First-principles data

RaO2 (space group C2/m) / r²SCAN / formation energy -1.97 eV/atom
Li2SOH2 (space group Pmn21, #31) / GGA-PBEsol / mean electronic relative permittivity 3.201 / long-wavelength refractive index (mean over directions) 1.789
YAgNiGe2 (space group I-4m2) / HSE / density of states within about 0.2 eV of the Fermi level 0.301 states/eV per atom
DyIrSi3 (space group I4mm, #107), uniaxial strain ε = +1% along [100] / PBEsol+U / calculated band gap 0.00 eV
TiNb5 (space group C2/m, #12) / HISS / density of states within about 0.2 eV of the Fermi level 1.036 states/eV per atom
Cu2ZnSiS4 (CZSiS) (space group Pmn21, #31), uniaxial strain ε = +2.25% along [001] / GGA-PBEsol (remark: without LO-TO splitting) / highest zone-center phonon 507 cm-1
Sr2Pd3Ge (space group R-3m, #166) / HSE (remark: without LO-TO splitting) / highest zone-center phonon 186 cm-1
BN (boron nitride) (space group F-43m, #216), uniaxial strain ε = +3.6% along [001] / HISS / lowest optical phonon at the zone centre (negative if imaginary) 1060 cm⁻¹
Cs2Ta2TeSSe4 (space group P1) / GGA-PBEsol / density 6.157 g/cm³ / mean distance to the nearest neighbour 2.699 Å / lattice constant a 6.056 Å / lattice constant b 7.450 Å / lattice constant c 7.548 Å / mean distance from the Ta site to its 5 nearest neighbours 2.553 Å
Fe3Al2Si (space group P4/mmm, #123) / SevenNet-0 (machine-learned potential) / volume 11.5 Å³/atom
Ga3N2As (space group P3m1, #156), ε_biax = -2% in the (10-10) plane / HSE / density of states within about 0.4 eV of the Fermi level 0.049 states/eV per atom / energy relative to the unstrained cell 10.06 meV/atom / mean in-plane stress, positive in tension -5.590 GPa
TiNi2Si2 (space group P4/mbm), on the lattice of MoNi2Si2 / SOGGA11 / density of states within about 0.2 eV of the Fermi level 0.638 states/eV per atom
Ti2NbV2Fe (space group C2/m), -1.5% biaxial strain in the (100) plane / HSE / calculated band gap 0.00 eV
LaCuSn (space group F-43m, #216) / r²SCAN / formation energy -0.67 eV/atom
Zn6S3Se2Te (space group P-4m2, #115) / PET-OMat-S (machine-learned potential) / formation energy -0.70 eV/atom
SnGeSi2O8 (space group Cmmm, #65) / optB88-vdW / volume 9.5 Å³/atom
Rb2LaYO4 (space group P2/m, #10) / DFT-LDA / bulk modulus 87 GPa
Hf3S2Se3Te (space group P3m1, #156) / r2SCAN+D3(BJ) / lowest optical phonon at the zone centre (negative if imaginary) 17.27 cm⁻¹
Al5N2P3 (space group R3m, #160) / GW (G0W0@r2SCAN) / calculated band gap 1.18 eV
TaAl (space group Cmcm, #63) / r²SCAN / volume 16.5 Å³/atom
Ca2SnTe3 (space group Immm, #71) / GGA-PBEsol / bulk modulus 42 GPa
Sn5SiGe2 (space group Cm, #8) / r²SCAN / density 5.317 g/cm³ / mean distance to the nearest neighbour 2.592 Å / lattice constant a 16.30 Å / lattice constant b 4.370 Å / lattice constant c 7.595 Å / β of the conventional cell 117.7 °
LaZnGa3 (space group I4mm, #107) / GGA-PBEsol (remark: doubtful) / Drude plasma energy (along c) 2.982 eV
FeRu3Si4 (space group Im-3m, #229) / r²SCAN / formation energy -0.50 eV/atom
In4GaP4Sb (space group Imm2), at 1.5 GPa / N12-SX / calculated band gap 1.08 eV
AgPdO2 (space group Pmmm) / DFT-LDA / volume 13.0 Å³/atom
BeAg2GeTe3Se (space group P1, #1), ε_biax = -1.5% in the (001) plane / HSE / volume 26.9 Å³/atom
BaScGa (space group P4/nmm) / HISS (remark: without LO-TO splitting) / highest zone-center phonon 207 cm-1
BaSrTa2N2Se4 (space group I4mm, #107) / r²SCAN / formation energy -1.29 eV/atom
CuHg2AlSe4 (space group I-42m, #121) / HSE / volume 25.5 Å³/atom
CdHg2ZnTe4 (space group P-4m2, #115), ε_biax = -1% in the (110) plane / PET-OMat-S (machine-learned potential) / volume 34.5 Å³/atom
LaIrPt (space group P-6m2, #187) / GGA-PBEsol / elastic constant C13 66.93 GPa / elastic constant C33 148.0 GPa / elastic constant C44 32.22 GPa / Drude plasma energy (mean over directions) 1.668 eV / Drude plasma energy (in the basal plane) 1.673 eV / Drude plasma energy (along c) 1.658 eV